First-principles data

We ran PET-MAD-S 1.6 (machine-learned potential) on HfTi₂Ga (P4/mmm) and found that its bulk modulus K is 99 GPa.

When Hf₄CN₃ (Cmmm) is calculated with r2SCAN meta-GGA, the bulk modulus K is 280 GPa.

When CsSrSb (P4/nmm) is calculated with DFT (PBEsol), the bulk modulus K is 16 GPa.

We ran HSE06 hybrid DFT on Zr2MoAu (Fm-3m) and found that its bulk modulus K is 158 GPa.

We ran DFT (PBEsol) on W2MoRu (Fm-3m) and found that its bulk modulus K is 311 GPa.

We ran MACE-MPA-0 (machine-learned potential) on Mg4Cu4As3P (I4mm) and found that its bulk modulus K is 86 GPa.

We ran PET-MAD-S 1.6 (machine-learned potential) on In₂Al₂PBi₃ (P3m1) and found that its bulk modulus K is 45 GPa.

When LuInSi₂O₇ (C2) is calculated with PET-OMAD-S (machine-learned potential), the bulk modulus K is 142 GPa.